crystal & space group & system & theory & remark & result \\
\hline
beta-trisilicon tetranitride & - & vacancy–H complex (Vac$_{\mathrm{N}}$–H$_{\mathrm{i}}$), N site in a shell of 3 Si, mean radius 1.74 Å, charge states -1 and -2 with net moments of 1 μB and 0 μB respectively, the -2 state being metastable & HSE06 hybrid DFT & one charge is never the lowest (negative U); such barriers missed their lab check, and real ones can be far lower & ΔE$_{b}$ for electron capture, q = -1 (classical, from potential energy curves along the configuration coordinate) 0.13 eV; nonradiative electron capture barrier in the Marcus approximation, charge state -1 before capture 0.12 eV; Marcus barrier height for hole trapping at the defect with charge -2 1.92 eV \\
4H-carborundum & P6$_{3}$mc & As–vacancy complex (As$_{\mathrm{Si}}$–Vac$_{\mathrm{Si}}$), lowest-energy structure taken separately for each charge & HSE06 hybrid DFT & not checked against measurements & lowest eigenvalue of the elastic dipole tensor in charge state -2, with the Fermi level at the VBM (positive for lattice expansion) 3.1 eV; elastic dipole P$_{mid}$ (intermediate eigenvalue, positive for outward expansion of the crystal), charge -2, E$_{F}$ = VBM 7.8 eV; largest principal value of the elastic dipole tensor in charge state -2 with the Fermi level at the VBM (positive for lattice expansion) 14.7 eV \\
amorphous In-Ga-Zn-O (In:Ga:Zn = 3:2:1) & - & O atom (bonded to 3 In and 1 Zn; 3.17 Å from the defect) at interstitial H (charge +1; as a hydroxyl; nearest metals Ga at 2.4 Å, Zn at 2.4 Å, Zn at 2.6 Å, In at 2.6 Å and In at 2.7 Å) & r2SCAN meta-GGA & such values missed their lab check; a learned potential made the glass & ¹⁷O NMR quadrupolar coupling parameter C_Q -3.26 MHz; quadrupole asymmetry parameter η 0.20 \\
cubic Y2O3 & Ia-3 & vacancy of Y next to interstitial H, charge -1, spin 1/2, on the Y site with 6 O at a mean 2.28 Å, about C1 symmetry, nucleus: O with 3 Y at 2.19 to 2.21 Å and 1 H at 2.34 Å, 3.16 Å from the atom with the most spin & HSE06 hybrid DFT & this charge is never the stable one & site-projected net spin of p character (PAW sphere) 0.023 electrons \\